Calculated properties

Y6GeC2Se3 (space group #12); r2SCAN; CIELAB lightness L* 64; CIELAB a* 0.00; b* (CIELAB color) 7; metric chroma C*ab 7